DFT results

Crystal; Space group; Case; Functional; κ_L,c(450 K) from DFT (r2SCAN) + phonon BTE [W/(m K)]
LaBi3Ge3Se9S3; R3c, no. 161; temperature: 450; r²SCAN; 0.28